Simulation summary

We ran r2SCAN on HSE06 geometries on a Sc_Hf center in monoclinic HfO2 (charge 0, spin 1/2, about C1 symmetry, nucleus: Hf with 7 O at 2.04 to 2.23 Å, 2.23 Å from the atom with the most spin) (remark: a lower, rearranged state exists; the isotropic part lacks core polarization) and found that its isotropic ¹⁷⁷Hf hyperfine coupling a is -13.9 MHz and its axial ¹⁷⁷Hf hyperfine coupling b (A∥ = a + 2b) is -0.59 MHz.